Simulation summary

crystal, symmetry, theory, remark, enthalpy of mixing ΔH_mix from the Cm end members Ga2AlAsSb2 and In2AlAsSb2 [meV per atom]
In3GaAl2As2Sb4, Cm, revPBE, doubtful: it includes the strain energy of another functional's geometry, 0.430